Computed values

formula, system, functional, remark, result
(0001) surface of α-quartz (SiO₂) with 9.7 geminal silanol groups per nm², "W atom (in C12H31N4W; bonded to 4 N, and to O of the surface) of reacted W(NtBu)2(NMe2)2 (turned into C12H31N4W (with H from the slab, on O)), at a coverage of 0.70/nm²", r2SCAN+rVV10, other products may be lower, "W-N bond length (min) 1.76 Å; d_max(W–N) 2.30 Å; W–O bond length to the surface 2.12 Å; height along the surface normal, measured from the adsorbate-free slab's topmost heavy atom 2.4 Å"
bare α-Al2O3(0001), "W atom (bonded to 4 N, and to 2 O of the surface) of intact adsorbed W(NtBu)2(NMe2)2, coverage 0.73 per nm²", r2SCAN+rVV10, -, "W-N bond length (min) 1.75 Å; d_max(W–N) 2.20 Å; smallest r(W–O) to a substrate atom 2.40 Å; maximum bond length r_max(W–O_surf) 2.66 Å; height along the surface normal, measured from the adsorbate-free slab's topmost heavy atom 2.1 Å"